Ir(acac)3 adsorbed on bare Ir(111), coverage 0.63 per nm², intact by r2SCAN+rVV10 => d_min(O_ads-Ir_surf) 2.03 Å, d_min(C_ads-Ir_surf) 2.16 Å, largest adsorption-induced change in C-O bond length 0.166 Å, maximum adsorption-induced C–C bond length change 0.103 Å, largest adsorption-induced change in Ir-O bond length 0.075 Å